Calculated properties

pristine tungsten (110) substrate, Cl atom (bonded to B, and to W of the surface; one of 3 alike) of intact adsorbed BCl3, 0.88 nm⁻² coverage by PBEsol ΔSCF on r2SCAN+rVV10 geometries (remark: not checked against measurements; at best metastable, as a reacted form is lower) → core-level Cl 2p3/2 binding-energy shift (relative to Cl bonded to B in gaseous BCl3, after adding the adsorbate-free surface's work function) -2.21 eV
pristine ruthenium (0001) substrate, Cl atom (in ClTi; bonded to Ti) of the adsorbed product of the step TiCl2* → TiCl* + Cl* (earlier: TiCl4 dissociates at its bond to Cl, then the fragment gives Cl to the face), 0.99 nm⁻² coverage by r2SCAN ΔSCF on r2SCAN+rVV10 geometries (remark: not checked against measurements; the product may have lower forms; a charge-transfer final state, so the main line may lie higher) → core-level Cl 2p3/2 binding-energy shift (relative to Cl bonded to Ti in gaseous TiCl4, after adding the adsorbate-free surface's work function) -3.06 eV, final-state (screening) part of the Cl 2p3/2 shift (relative to Cl bonded to Ti in gaseous TiCl4, after adding the adsorbate-free surface's work function) -1.80 eV
bare monoclinic HfO2(-111), Cl atom (bonded to Hf of the surface) of the adsorbed product of the step SiMe3Cl → SiMe3* + Cl*, coverage 0.76 per nm² by PBEsol ΔSCF on r2SCAN+rVV10 geometries (remark: not checked against measurements; the product may have lower forms) → core-level Cl 2p3/2 binding-energy shift (relative to Cl bonded to Si in gaseous SiMe3Cl) -2.50 eV
H-terminated 4H-SiC(0001) (one H per surface Si), Cl atom (in ClMoO2; bonded to Mo) of the adsorbed product of the step Si-H* + MoO2Cl2 → Si-MoO2Cl* + HCl, 1.02 nm⁻² coverage by HSE06 ΔSCF on r2SCAN+rVV10 geometries (remark: not checked against measurements; the product may have lower forms) → core-level Cl 2p3/2 binding-energy shift (relative to Cl bonded to Mo in gaseous MoO2Cl2) -2.12 eV